DFT results

Crystal, Symmetry, System, Functional, Remark, Result
In3B2P2As3, "R3m, #160", -, PBEsol, -, bulk elastic modulus 73 GPa
Pb2Sb2O7, C2/m, -, PBEsol, -, static dielectric constant 15.2
CoMo3, Immm, +0.5% uniaxial strain along [001], EAM (force field), -, lowest zone-center optical phonon frequency (negative if imaginary) 134.9 1/cm
ZnNiAuLa, "R3m, #160", -, r2SCAN+SOC, -, DOS within ~0.2 eV of E_F 0.550 states/eV per atom; mean Fermi velocity ⟨v_F⟩ 4.760 10⁵ m/s
AgPtMn, "I4mm, #107", -, MACE-MPA-0 (machine-learned potential), doubtful: the cell is unstable against strain in DFT, elastic stiffness coefficient c11 113.8 GPa; elastic stiffness coefficient c12 129.1 GPa; elastic stiffness coefficient c13 107.1 GPa; elastic stiffness coefficient c33 131.7 GPa; elastic stiffness coefficient c44 74.61 GPa
TiIr2, Cmmm, -, vdW-DF-C09, -, DOS within ~0.2 eV of E_F 0.610 states/eV per atom
Sr4AsSe2I, P2/m, -, B3LYP, -, volume per atom 34.4 Å³/atom
InAlZnY3, "I4/mmm, #139", -, PBEsol, -, DOS within ~0.4 eV of E_F 0.597 states/eV per atom; Voigt–Reuss–Hill shear modulus 38.32 GPa; aggregate Young's modulus Y (VRH) 96.72 GPa; maximum zone-centre vibrational frequency of the computational cell 236.1 1/cm; ΔH_mix relative to Y3ZnAl2 (P4/mmm) and Y3ZnIn2 (P4/mmm) 10.12 meV/atom; polycrystalline Poisson's ratio ν (Hill average) 0.262
ordered Ge0.8Si0.2, "R3m, #160", -, rev-vdW-DF2, doubtful: it includes the strain energy of another functional's geometry, formation energy 0.03 eV atom⁻¹
HfNbN2, P-6m2, 1 + 1 superlattice, HSE06, -, theoretical bandgap energy 0.00 eV
CdZn4S4Te, R3m, -, HSE06, doubtful: it includes the strain energy of another functional's geometry, formation energy -0.78 eV atom⁻¹
Co3Fe2Si, "P-3m1, #164", -, HSE06, -, bulk elastic modulus 205 GPa